## Pd4SiGe3 (P21/m), at 12 GPa
r2SCAN results
unit-cell parameter a: 5.630 Å
length of lattice vector b: 3.406 Å
unit cell dimension c: 12.28 Å
calculated density: 9.472 g/cm³
⟨d<sub>NN</sub>⟩: 2.445 Å
distance from silicon to the closest atom in its first coordination shell: 2.400 Å